Computed values

- CaLaNiTaO6(102) surface (P21, #4), against: GaAs: band alignment (HSE06, as a correction to r2SCAN+U) (remark: about 1.3 eV less on a face of like energy) barrier height for electron injection from GaAs (HSE06) 3.34 eV
- Ho2MgGeO6(110) surface (Pmc21, #26): band alignment (HSE06, as a correction to r2SCAN) (remark: 4f levels left out) barrier height for electron injection from GaAs (HSE06) 1.27 eV, HSE06 VBO for holes coming from GaAs 1.73 eV, limiting energy barrier from GaAs at the lowest-energy facet with the HSE06 hybrid functional 1.27 eV
- Sc2TiO5 (scandium titanium oxide) (C2/c, #15), (10-1)-oriented surface: band alignment (HSE06, as a correction to r2SCAN) (remark: about 0.9 eV less on a face of like energy) barrier height for electron injection from GaAs (HSE06) 1.10 eV, limiting energy barrier from GaAs at the lowest-energy facet with the HSE06 hybrid functional 1.10 eV
- Ba2MoO5 (barium molybdenum oxide) (Pna21, #33), (010)-oriented surface, against: GaAs: band alignment (HSE06, as a correction to r2SCAN+U) (remark: about 1.0 eV less on a face of like energy) barrier height for electron injection from GaAs (HSE06) 3.33 eV
- Ca2ErTaO6 (calcium erbium tantalum oxide) (R3, #146), (11-20)-oriented surface: band alignment (HSE06, as a correction to r2SCAN) (remark: a learned potential puts a cut that couldn't be used 0.35 J/m² lower; 4f levels left out) barrier height for electron injection from GaAs (HSE06) 2.78 eV, HSE06 VBO for holes coming from GaAs 2.25 eV, limiting energy barrier from GaAs at the lowest-energy facet with the HSE06 hybrid functional 2.25 eV
- La2WO6 (lanthanum tungsten oxide) (P212121, #19), (102)-oriented surface, against: GaAs: band alignment (HSE06, as a correction to r2SCAN) (remark: about 0.5 eV less on a face of like energy) barrier height for electron injection from GaAs (HSE06) 1.95 eV
- orthorhombic Sm2TiO5(210) surface, against: GaAs: band alignment (HSE06, as a correction to r2SCAN) (remark: 4f levels left out) barrier height for electron injection from GaAs (HSE06) 2.03 eV, HSE06 VBO for holes coming from GaAs 1.87 eV, limiting energy barrier from GaAs at the lowest-energy facet with the HSE06 hybrid functional 1.87 eV
- La2MgGeO6 (R-3), (11-20) surface, against: GaAs: band alignment (HSE06, as a correction to r2SCAN) barrier height for electron injection from GaAs (HSE06) 2.67 eV, HSE06 VBO for holes coming from GaAs 2.09 eV, limiting energy barrier from GaAs at the lowest-energy facet with the HSE06 hybrid functional 2.09 eV
- La2NiHfO6 (P21/c), (010) surface, against: GaAs: band alignment (HSE06, as a correction to r2SCAN+U) (remark: about 1.1 eV more on a face of like energy) barrier height for electron injection from GaAs (HSE06) 2.93 eV